Computed values

crystal, symmetry, functional, result
YCuSn, P63mc, r2SCAN, hyperbolic bandwidth 0.06 eV; chroma in the L*a*b* color space 9; CIELAB L* 80; red–green coordinate a* 0.00; b* component in CIE L*a*b* color space 9; minimum plasma energy over polarizations 1.28 eV
IrO2, P42/mnm, r2SCAN, hyperbolic bandwidth 0.00 eV; chroma in the L*a*b* color space 15; CIELAB L* 45; red–green coordinate a* 15; b* component in CIE L*a*b* color space -2; minimum plasma energy over polarizations 3.20 eV
Li5Hg2Bi5, I4mm, r2SCAN+rVV10, hyperbolic bandwidth 0.00 eV; chroma in the L*a*b* color space 4; CIELAB L* 94; red–green coordinate a* 1; b* component in CIE L*a*b* color space 3; minimum plasma energy over polarizations 2.59 eV
NiLu, Pnma, r2SCAN, hyperbolic bandwidth 0.00 eV; chroma in the L*a*b* color space 4; CIELAB L* 80; red–green coordinate a* 0.00; b* component in CIE L*a*b* color space 4; minimum plasma energy over polarizations 3.05 eV
ReRuP, Pnma, r2SCAN, hyperbolic bandwidth 0.00 eV; chroma in the L*a*b* color space 4; CIELAB L* 82; red–green coordinate a* -1; b* component in CIE L*a*b* color space 4; planar-surface αs 42 %
Nb2PbCCl2, P-3m1, r2SCAN+rVV10, hyperbolic bandwidth 0.25 eV; chroma in the L*a*b* color space 10; CIELAB L* 77; red–green coordinate a* 2; b* component in CIE L*a*b* color space 10; minimum plasma energy over polarizations 0.42 eV
HfCl (hafnium monochloride), R-3m, r2SCAN, hyperbolic bandwidth 0.00 eV; chroma in the L*a*b* color space 9; CIELAB L* 63; red–green coordinate a* 1; b* component in CIE L*a*b* color space -9; planar-surface αs 68 %
In3SbTe2 (IST), I4/mmm, r2SCAN+rVV10, hyperbolic bandwidth 0.00 eV; chroma in the L*a*b* color space 4; CIELAB L* 80; red–green coordinate a* -3; b* component in CIE L*a*b* color space -3; minimum plasma energy over polarizations 4.93 eV